DFT results

r2SCAN run on Y3CuZn3 (C2/m) finished: reflectance at a wavelength of 450 nm = 47 %, reflectance at a wavelength of 550 nm = 57 %, reflectance at a wavelength of 633 nm = 60 %, reflectance at a wavelength of 650 nm = 60 %